First-principles data

[PBE0-D3(BJ) on r2SCAN+rVV10 geometries] methylated silica glass (SiCOH) with three Si atoms for every two methyl groups (simulation cell Si27C18O45H54), one NH3 molecule (remark: not checked against measurements; the glass is a bond-switching model): solution energy at the lowest site (from the free gas, negative if bound, median over 5 cells) = -0.38 eV
[r2SCAN+rVV10] non-crystalline HfSiO4, one H2 molecule (remark: not checked against measurements; a learned potential made the glass): solution energy at the lowest site (from the free gas, negative if bound, median over 5 cells) = -0.16 eV, solution energy at the lowest site with zero-point energy (from the free gas, negative if bound, median over 5 cells) = -0.11 eV
[r2SCAN on r2SCAN+rVV10 geometries] a-SiOCN containing 11 at.% H (Si40O40N18C10H14 cell), one H2O molecule (remark: not checked against measurements; the glass is a bond-switching model; for the intact gas, which may also react with the glass): solution energy at the lowest site (from the free gas, negative if bound, median over 5 cells) = -0.57 eV
[PBE0-D3(BJ) on r2SCAN+rVV10 geometries] Si36F8O68 model of FSG (SiOF) containing 7 atom % F, one Kr atom (remark: not checked against measurements; the glass is a bond-switching model): solution energy at the lowest site (from the free gas, negative if bound, median over 5 cells) = -0.28 eV
[r2SCAN on r2SCAN+rVV10 geometries] non-crystalline La2O3, one H2O molecule (remark: not checked against measurements; a learned potential made the glass; for the intact gas, which may also react with the glass; in some cells a structure isn't fully relaxed, or the energy may include a settling of the glass): solution energy at the lowest site (from the free gas, negative if bound, median over 4 cells) = -0.88 eV
[rev-vdW-DF2 on r2SCAN+rVV10 geometries] Si32C16O48H32 model of organosilicate glass (SiCOH) in which one bridge in four is CH2, one N2 molecule (remark: not checked against measurements; the glass is a bond-switching model): solution energy at the lowest site (from the free gas, negative if bound, median over 5 cells) = -0.26 eV
[r2SCAN on r2SCAN+rVV10 geometries] amorphous SiO2 (OH/Si = 1/6, modeled as Si36O75H6), one triplet O2 molecule (remark: not checked against measurements; the glass is a bond-switching model; the search can miss sites where the gas takes an electron or reacts): solution energy at the lowest site (from the free gas, negative if bound, median over 5 cells) = -0.09 eV
[rev-vdW-DF2 on r2SCAN+rVV10 geometries] organosilicate glass (SiCOH) with CH3/Si = 1 (Si22C22O33H66 model), one NH3 molecule (remark: not checked against measurements; the glass is a bond-switching model): solution energy at the lowest site (from the free gas, negative if bound, median over 5 cells) = -0.38 eV
[PBE0-D3(BJ) on r2SCAN+rVV10 geometries] a-SiBCN containing 8 at.% H (Si28B24N54C8H10 cell), one CO molecule (remark: not checked against measurements; the glass is a bond-switching model; for the intact gas, which may also react with the glass; in some cells counted from a lower form of the glass): solution energy at the lowest site (from the free gas, negative if bound, median over 5 cells) = -0.45 eV
[r2SCAN on r2SCAN+rVV10 geometries] non-crystalline Al2O3, one H2 molecule (remark: not checked against measurements; a learned potential made the glass): solution energy at the lowest site (from the free gas, negative if bound, median over 5 cells) = 0.20 eV
[r2SCAN+rVV10] amorphous SiO2, one HCl molecule (remark: not checked against measurements; a learned potential made the glass): solution energy at the lowest site (from the free gas, negative if bound, median over 5 cells) = -0.46 eV, solution energy at the lowest site with zero-point energy (from the free gas, negative if bound, median over 5 cells) = -0.40 eV
[PBE0-D3(BJ) on r2SCAN+rVV10 geometries] phosphosilicate glass (P/Si molar ratio 0.125, simulated as Si32P4O74), one CO molecule (remark: not checked against measurements; the glass is a bond-switching model): solution energy at the lowest site (from the free gas, negative if bound, median over 5 cells) = -0.30 eV
[rev-vdW-DF2 on r2SCAN+rVV10 geometries] hydrogenated amorphous silicon carbide (SiC:H) with 42% H (modelled as Si40C44H60), one H2 molecule (remark: not checked against measurements; the glass is a bond-switching model): solution energy at the lowest site (from the free gas, negative if bound, median over 5 cells) = -0.11 eV
[PBE0-D3(BJ) on r2SCAN+rVV10 geometries] amorphous carbon-doped silicon oxide (SiCOH) with a methyl/Si molar ratio of one third (represented by Si30C10O55H30), one CO2 molecule (remark: not checked against measurements; the glass is a bond-switching model): solution energy at the lowest site (from the free gas, negative if bound, median over 5 cells) = -0.36 eV
[r2SCAN on r2SCAN+rVV10 geometries] hydrogen-containing amorphous carbon (36 at.% H, cell formula C96H54), one He atom (remark: not checked against measurements; the glass is a bond-switching model): solution energy at the lowest site (from the free gas, negative if bound, median over 5 cells) = 0.00 eV
[r2SCAN+rVV10] amorphous SiCN:H with a hydrogen content of 21 at.% (simulation cell Si46N32C26H28), one HCl molecule (remark: not checked against measurements; the glass is a bond-switching model; for the intact gas, which may also react with the glass; in some cells counted from a lower form of the glass): solution energy at the lowest site (from the free gas, negative if bound, median over 5 cells) = -0.58 eV, solution energy at the lowest site with zero-point energy (from the free gas, negative if bound, median over 5 cells) = -0.54 eV
[rev-vdW-DF2 on r2SCAN+rVV10 geometries] non-crystalline MgSiO3, one H2 molecule (remark: not checked against measurements; a learned potential made the glass): solution energy at the lowest site (from the free gas, negative if bound, median over 5 cells) = -0.08 eV
[PBE0-D3(BJ) on r2SCAN+rVV10 geometries] non-crystalline Si4O5N2, one HF molecule (remark: not checked against measurements; a learned potential made the glass; for the intact gas, which may also react with the glass): solution energy at the lowest site (from the free gas, negative if bound, median over 5 cells) = -0.48 eV
[PBE0-D3(BJ) on r2SCAN+rVV10 geometries] Si44N62H26 supercell representing amorphous SiN:H with 20 at% H, one triplet O2 molecule (remark: not checked against measurements; the glass is a bond-switching model; the search can miss sites where the gas takes an electron or reacts): solution energy at the lowest site (from the free gas, negative if bound, median over 5 cells) = 0.07 eV
[r2SCAN+rVV10] amorphous SiCN:H with a hydrogen content of 39 at.% (simulation cell Si36N22C28H54), one Ar atom (remark: not checked against measurements; the glass is a bond-switching model): solution energy at the lowest site (from the free gas, negative if bound, median over 5 cells) = -0.24 eV, solution energy at the lowest site with zero-point energy (from the free gas, negative if bound, median over 5 cells) = -0.23 eV
[PBE0-D3(BJ) on r2SCAN+rVV10 geometries] non-crystalline Ta2O5, one H2 molecule (remark: not checked against measurements; a learned potential made the glass): solution energy at the lowest site (from the free gas, negative if bound, median over 5 cells) = -0.11 eV
[PBE0-D3(BJ) on r2SCAN+rVV10 geometries] non-crystalline Al2SiO5, one N2 molecule (remark: not checked against measurements; a learned potential made the glass; in some cells counted from a lower form of the glass): solution energy at the lowest site (from the free gas, negative if bound, median over 5 cells) = 0.19 eV
[PBE0-D3(BJ) on r2SCAN+rVV10 geometries] SiCO glass without hydrogen (carbon content 9 at.%, represented by Si42C10O64), one He atom (remark: not checked against measurements; the glass is a bond-switching model): solution energy at the lowest site (from the free gas, negative if bound, median over 5 cells) = -0.05 eV
[r2SCAN on r2SCAN+rVV10 geometries] non-crystalline Y2O3, one H2O molecule (remark: not checked against measurements; a learned potential made the glass; for the intact gas, which may also react with the glass): solution energy at the lowest site (from the free gas, negative if bound, median over 5 cells) = -0.86 eV
[PBE0-D3(BJ) on r2SCAN+rVV10 geometries] non-crystalline HfO2, one Kr atom (remark: not checked against measurements; a learned potential made the glass): solution energy at the lowest site (from the free gas, negative if bound, median over 5 cells) = 2.13 eV
[PBE0-D3(BJ) on r2SCAN+rVV10 geometries] amorphous Ga2O3, one H2 molecule (remark: not checked against measurements; a learned potential made the glass; for the intact gas, which may also react with the glass; in some cells a lower site may be missing): solution energy at the lowest site (from the free gas, negative if bound, median over 5 cells) = 0.04 eV
[rev-vdW-DF2 on r2SCAN+rVV10 geometries] non-crystalline InGaZnO4, one H2 molecule (remark: not checked against measurements; a learned potential made the glass; for the intact gas, which may also react with the glass; in some cells the energy may include a settling of the glass): solution energy at the lowest site (from the free gas, negative if bound, median over 5 cells) = 0.31 eV
[r2SCAN+rVV10] BPSG with an atomic ratio B:P:Si = 3:2:14 (modeled as Si28B6P4O75), one Ar atom (remark: not checked against measurements; the glass is a bond-switching model): solution energy at the lowest site (from the free gas, negative if bound, median over 5 cells) = -0.25 eV, solution energy at the lowest site with zero-point energy (from the free gas, negative if bound, median over 5 cells) = -0.24 eV
[PBE0-D3(BJ) on r2SCAN+rVV10 geometries] hydrogenated amorphous silicon (a-Si:H) containing 10% hydrogen (H12Si108 supercell), one CO molecule (remark: not checked against measurements; a learned potential made the glass; for the intact gas, which may also react with the glass): solution energy at the lowest site (from the free gas, negative if bound, median over 5 cells) = -0.09 eV
[PBE0-D3(BJ) on r2SCAN+rVV10 geometries] non-crystalline Si2N2O, one N2 molecule (remark: not checked against measurements; a learned potential made the glass; for the intact gas, which may also react with the glass): solution energy at the lowest site (from the free gas, negative if bound, median over 5 cells) = 0.23 eV